When a neutral N interstitial in CaLa2CSn [P4/mmm] (30-atom cell, from the pure elements) is calculated with GGA-PBEsol, the defect formation energy is -0.60 eV.
When the neutral C interstitial (C_i) in Nb11W5 [No. 221] (32-atom cell, W-rich growth conditions) is calculated with r2SCAN+SOC (remark: doubtful: it includes the strain energy of another functional's geometry), the defect formation energy is -0.61 eV.
When a neutral N interstitial in Ag14GaGe [Amm2] (32-atom cell, from the pure elements) is calculated with r2SCAN+SOC (remark: doubtful: it includes the strain energy of another functional's geometry), the defect formation energy is 1.85 eV.
When a neutral Ti vacancy (V_Ti) (site 3 of 3) in Si8Ti5W3 [No. 25] (pure-element reservoirs, 32-atom supercell) is calculated with optB88-vdW (remark: doubtful: it includes the strain energy of another functional's geometry), the defect formation energy is 2.32 eV.
We ran GGA-PBEsol on a neutral Nb vacancy (V_Nb) (next to 12 Co and 4 Nb) in AlCo8Nb3 [No. 156] (pure-element reservoirs, 36-atom supercell) and found that its defect formation energy is 2.77 eV.
We ran HSE on a neutral native B interstitial (B_i) in B2O6PbZr [No. 148] (pure-element reservoirs, 30-atom supercell) and found that its defect formation energy is 3.86 eV.
When a neutral native Ge interstitial (Ge_i) in CaGeMg [No. 129] (pure-element reservoirs, 48-atom supercell) is calculated with MS0 (remark: doubtful: it includes the strain energy of another functional's geometry), the defect formation energy is 1.65 eV.
We ran GGA-PBEsol on a neutral Al vacancy (V_Al) (site 6 of 6) in Al6InSb7 [No. 160] (pure-element reservoirs, 42-atom supercell) (remark: doubtful) and found that its defect formation energy is 2.48 eV.
We ran r2SCAN+SOC on a neutral Zr vacancy in Zr2WSi2 [P4/mbm] (30-atom cell, from the pure elements) (remark: doubtful: it includes the strain energy of another functional's geometry) and found that its defect formation energy is 4.75 eV.
When neutral Cr on the Tl site (Cr_Tl) in Cr2O8PbTl2 [No. 166] (pure-element reservoirs, 26-atom supercell) is calculated with DFT-LDA (remark: doubtful: it includes the strain energy of another functional's geometry), the defect formation energy is 1.03 eV.
When a neutral Rb vacancy (V_Rb) in BiK2Rb [No. 225] (pure-element reservoirs, 32-atom supercell) is calculated with SevenNet-l3i5 (machine-learned potential), the defect formation energy is -0.04 eV.
When a neutral Pt vacancy (V_Pt) (site 2 of 7) in Ge2PdPt7Si6 [No. 6] (pure-element reservoirs, 32-atom supercell) is calculated with r2SCAN+D3(BJ), the defect formation energy is 2.43 eV.